First-principles data

Ti-decorated Σ13(431)/[-111] STGB in bcc-Mo, substitutional solute on the Mo site, 3.95 atoms nm⁻² | r2SCAN + Landauer transport (remark: this method missed its lab check on pure metals' clean boundaries; the solute hardly binds there; the solute's site lies off the boundary plane; may not be converged) | specific resistance added to the clean boundary's 0.034 fΩ m² | specific resistance 0.844 fΩ m² | mean electron reflection probability 50.0 % | Landauer conductance per area 0.5917 ×10¹⁵ S/m²
gaseous BH2(NEt2), name: (diethylamino)borane | binary-encounter-Bethe (BEB) theory on Hartree-Fock orbitals with an ωB97M-V threshold (remark: not checked against measurements) | total electron-impact ionization cross section at 70 eV 15.0 Å² | total electron-impact ionization cross section at 100 eV 14.7 Å² | total electron-impact ionization cross section at 200 eV 11.7 Å² | total electron-impact ionization cross section at 500 eV 6.83 Å² | total electron-impact ionization cross section at 1000 eV 4.14 Å²
hydroxylated MgO(111), with 13.1 bridging OH per nm², band of the antisymmetric Si-C stretch of CH3 bonded to Si (mixed with the rock of CH3 bonded to Si; one mode per cell) at the reacting site after the step O-H* + SiMe3(NMe2) → O-SiMe3* + HNMe2, computational cell 0.9 nm² in area | rev-vdW-DF2 (remark: such values missed their lab check in r2SCAN+rVV10; the product may have lower forms) | harmonic wavenumber 634 cm-1
NiCl<sub>2</sub>(10-14) slab, reaction Ni* + 2 Cl* + Hdmae(g) → Ni vacancy + NiCl(dmae)(g) + HCl(g) (dmae = 2-dimethylaminoethoxide) at a top Ni atom (originally bonded to 5 Cl), periodic surface cell, 1.44 nm² in area | rev-vdW-DF2//r2SCAN+rVV10 (remark: r2SCAN+rVV10 missed its lab check on which materials etch) | overall reaction energy per atom removed 2.46 eV
reaction RuCl(CO)* → RuCl* + CO* on Ru/Si-terminated CsCl-type RuSi(110) | rev-vdW-DF2 (remark: this method missed its lab check) | activation barrier from the adsorbed reactant 0.80 eV
amorphous Ru<sub>37</sub>Ta<sub>37</sub>N<sub>26</sub> with one added Mg atom, relaxed from the largest voids, site-averaged | PBEsol on r2SCAN geometries (remark: the same calculation in r2SCAN missed its lab check; a learned potential made the glass; single hops understate the barrier to diffusion) | barrier of the easiest single hop 1.72 eV | solution energy at the easiest hop's saddle (against bulk Mg) 2.17 eV
the gas-phase dissociative ionization e⁻ + AlCl3(NHMe2) → AlCl2(NHMe2)⁺ + Cl + 2 e⁻ | B2GP-PLYP-D3(BJ)//ωB97X-D3(BJ) (remark: not checked against measurements) | thermochemical threshold energy at 0 K 11.18 eV
model SiOCH: methylated a-SiO<sub>2</sub>, 2.8 Si-CH<sub>3</sub> nm⁻², 1.4 OH nm⁻², reaction Ru(tmm)(CO)3 → Ru(tmm)(CO)2* + CO (Ru(tmm)(CO)3 = tricarbonyl(trimethylenemethane)ruthenium) at a full inhibitor layer of butyl(dimethylamino)dimethylsilane (bound by SiMe2(nBu)(NMe2) + H* → SiC6H15* + C2H7N; 0.7 per nm²), lateral cell area 1.45 nm², under 10 Pa of gas | transition-state theory on r2SCAN+rVV10 (remark: not checked against measurements; one patch of a glass that a learned potential made; the slab may have a lower form; with estimated vibrations) | Arrhenius activation energy of desorption of the gaseous product (250 °C) 0.21 eV | log10 of the prefactor of desorption of the gaseous product in s⁻¹ (250 °C) 14.0 | log10 of the rate constant of desorption of the gaseous product in s⁻¹ (250 °C) 12.0